Al(CH3)3Cl* + MoCl4* → Al(CH3)2Cl* + Mo(CH3)Cl4* on Mo(321) | harmonic transition-state theory on RPBE//rev-vdW-DF2 (remark: the barrier may be far too high, as the path may not begin at the reactant's lowest pose; only an estimate, as no saddle converged; further bonds break past the saddle) | log10 k_fwd (s⁻¹ per site, unit coverages) at 200 °C: -5.3 | log10 k_fwd (s⁻¹ per site, unit coverages) at 300 °C: -2.2 | log10 k_fwd (s⁻¹ per site, unit coverages) at 400 °C: 0.0 | common logarithm of the rate constant of the back reaction in s⁻¹ per site, at 300 °C and unit coverages: -5.2
the reaction Ru(C2H5)* + O* → Ru(C2H4)* + OH* on Ru(0001) | harmonic transition-state theory on rev-vdW-DF2 (remark: this method missed its lab check on barriers) | log10 k_fwd (s⁻¹ per site, unit coverages) at 200 °C: 2.7 | log10 k_fwd (s⁻¹ per site, unit coverages) at 300 °C: 4.4 | log10 k_fwd (s⁻¹ per site, unit coverages) at 400 °C: 5.7 | common logarithm of the rate constant of the back reaction in s⁻¹ per site, at 300 °C and unit coverages: 8.0